DFT results

formula & space group & theory & permittivity at 633 nm (ε1) & permittivity at 633 nm (ε2) \\
\hline
CoRh4Ga5 & P4/mmm, no. 123 & DFT (r2SCAN) & 0.34 & 15 \\